Simulation summary

We ran r2SCAN+rVV10 on S3 Sb1 Sc4 (space group C2/m, monoclinic) and found that its net magnetization is 0.00 μB per atom. When Hf7TiSn8F48 (space group Fm-3m) is calculated with r2SCAN0, the net magnetization is 0.00 μB per atom. We ran r2SCAN+U+rVV10 on vanadium dioxide(M1) (space group P2<sub>1</sub>/c, monoclinic) (remark: the magnetic order is undecided) and found that its net magnetization is 0.33 μB per atom. When P4 Ru1 Si4 (space group P1, triclinic) is calculated with DFT (r2SCAN), the net magnetization is 0.00 μB per atom. We ran DFT (r2SCAN) on Li8YMg48Sc7O64 (space group I4/mmm) and found that its net magnetization is 0.00 μB per atom. We ran r2SCANh on VBe15Si16As32 (space group I-4) (remark: the magnetic order is undecided) and found that its net magnetization is 0.05 μB per atom. We ran r2SCAN+U+rVV10 on MnTaOF<sub>5</sub>·4H<sub>2</sub>O (space group P2<sub>1</sub>, monoclinic) (remark: the magnetic order is undecided) and found that its net magnetization is 0.25 μB per atom. We ran DFT (r2SCAN) on Gd1 Mo4 Na5 O16 (space group I4<sub>1</sub>/a, tetragonal) (remark: the magnetic order is undecided) and found that its net magnetization is 0.27 μB per atom. We ran r2SCAN+rVV10 on Cl2 Se2 U1 (space group C2/m, monoclinic) and found that its net magnetization is 0.00 μB per atom. We ran hybrid DFT (HSE06) on Be1 N2 Sr2 (space group C2/m, monoclinic) and found that its net magnetization is 0.00 μB per atom. We ran DFT (r2SCAN) on Ge1 Ir1 Mn3 (space group P2<sub>1</sub>3, cubic) (remark: the magnetic order is undecided) and found that its net magnetization is 0.70 μB per atom. We ran rev-vdW-DF2 on Fe1 Se5 V2 (space group Cmcm, orthorhombic) (remark: the magnetic order is undecided) and found that its net magnetization is 0.08 μB per atom.